Calculated properties

TaZnGaAl in I-4m2; DFT-PBEsol; bulk modulus B0 138 GPa